formula; symmetry; functional; result; experiment
orthorhombic ordered Ba0.5Sr0.5Y2O4; Pmc21; HSE; "calculated direct band gap 4.98 eV; calculated SOC-corrected band gap 4.98 eV"; -
Na4Sr3P4; Immm; HSE; "calculated direct band gap 1.04 eV; calculated SOC-corrected band gap 0.83 eV"; -
orthorhombic InPO4; Pnma; HSE; "calculated direct band gap 5.05 eV; calculated SOC-corrected band gap 4.87 eV"; InPO4 (Cmcm): band gap = 3.8 eV
orthorhombic ordered Mg0.75Hg0.25O; Pmn21; HSE; "calculated direct band gap 2.67 eV; calculated SOC-corrected band gap 2.54 eV; calculated minimum direct band gap with spin-orbit coupling 2.65 eV"; -
trigonal RbPbScCl6; P-31c; HSE; "calculated direct band gap 5.03 eV; calculated SOC-corrected band gap 4.57 eV; calculated minimum direct band gap with spin-orbit coupling 4.57 eV"; -
tetragonal K2BaNp2S7; I4/mmm; HSE; calculated direct band gap 1.17 eV; -
FeC6H2O4N2·2H2O; P-1; HSE; calculated direct band gap 1.21 eV; -
monoclinic NaGdIn2Br6; C2; r²SCAN+rVV10; calculated direct band gap 2.20 eV; -
monoclinic C8H12N2O6; P21; HSE; "calculated direct band gap 5.93 eV; calculated SOC-corrected band gap 5.90 eV"; -
Li4BeO3; Cc; r²SCAN; calculated direct band gap 5.39 eV; -
NaBi2IrO6; P21/c; HSE; calculated direct band gap 1.54 eV; -
orthorhombic Rb3CuSi4; Pmmn; r²SCAN; calculated direct band gap 1.35 eV; -